Computed values

| compound | space group | case | method | lattice thermal conductivity (a) [W/(m K)] | lattice thermal conductivity (b) [W/(m K)] | lattice thermal conductivity (c) [W/(m K)] |
|---|---|---|---|---|---|---|
| CrCuBaTe₃ | P2₁/m | T = 600 K | r2SCAN+rVV10 | 0.63 | 1.4 | 0.71 |